Q: What does PET-MAD-S 1.6+D3(BJ) (machine-learned potential) give for a neutral Pb vacancy in ScPb2BiO6 [P21/c] (40-atom cell, from the pure elements)?
A: The defect formation energy is 4.31 eV.

Task: estimate the PBEsol result for a neutral native indium interstitial in In5AlN5As [P3m1] (36-atom cell, from the pure elements).
Answer: defect formation energy 0.66 eV

Task: estimate the PBEsol result for a neutral iridium-on-nickel antisite in IrNiSi [P4/nmm] (24-atom cell, from the pure elements).
Answer: defect formation energy 0.73 eV

Task: estimate the r²SCAN result for a neutral vanadium-on-silicon antisite (next to 2 Hf, 2 Si and 4 Ti) in HfTi2VSi8 [P1] (36-atom cell, from the pure elements).
Answer: defect formation energy 0.89 eV

Q: What does MACE-MPA-0 (machine-learned potential) give for the neutral titanium vacancy (site 1 of 2) in ZrTi4Fe5 [P4/mmm] (40-atom cell, from the pure elements)?
A: The defect formation energy is 3.87 eV.

Q: What does r²SCAN give for neutral interstitial hydrogen in Ba2PdAg3Sb4 [P-4m2] (30-atom cell, from the pure elements)?
A: The defect formation energy is 0.31 eV.

Task: estimate the PBEsol result for the neutral phosphorus vacancy in CaPt3P [I4mm] (25-atom cell, from the pure elements).
Answer: defect formation energy 2.85 eV

Q: What does PBEsol+D3(BJ) give for a neutral Ag-on-Cu antisite (8-fold site) in AgCu2Al [P4mm] (32-atom cell, from the pure elements) (remark: doubtful: it includes the strain energy of another functional's geometry)?
A: The defect formation energy is 0.17 eV.

Task: estimate the MS0 result for the neutral barium vacancy in BaPd4SnP2 [P4/mmm] (32-atom cell, from the pure elements) (remark: doubtful: it includes the strain energy of another functional's geometry).
Answer: defect formation energy 3.49 eV

Task: estimate the MACE-MPA-0+D3(BJ) (machine-learned potential) result for the neutral oxygen vacancy (site 3 of 4) in CdZn6O7 [Imm2] (28-atom cell, from the pure elements).
Answer: defect formation energy 3.81 eV

Q: What does HSE06 give for neutral interstitial hydrogen in ZrTi2MoN2 [P2/m] (24-atom cell, from the pure elements) (remark: doubtful: it includes the strain energy of another functional's geometry)?
A: The defect formation energy is -0.45 eV.

Task: estimate the HSE06 result for the neutral sulfur vacancy (site 2 of 4) in Pb2CdSnS4 [Pmm2] (32-atom cell, from the pure elements) (remark: doubtful: it includes the strain energy of another functional's geometry).
Answer: defect formation energy 2.33 eV

Task: estimate the MS0 result for the neutral zinc vacancy (site 4 of 4) in MgZn7O8 [C2] (32-atom cell, from the pure elements) (remark: doubtful: it includes the strain energy of another functional's geometry).
Answer: defect formation energy 5.58 eV

Task: estimate the r²SCAN result for a neutral gold-on-indium antisite in AuIn [P21/m] (24-atom cell, Au-rich).
Answer: defect formation energy 0.30 eV

Q: What does HSE06 give for a neutral scandium-on-zinc antisite (next to 3 Ca, 1 Mg, 4 Sc and 6 Zn) in CaMgSc2Zn4 [R-3m] (32-atom cell, from the pure elements) (remark: doubtful: it includes the strain energy of another functional's geometry)?
A: The defect formation energy is 1.55 eV.

Q: What does r²SCAN give for the neutral oxygen vacancy in CrOF3 [P41] (40-atom cell, from the pure elements)?
A: The defect formation energy is 0.94 eV.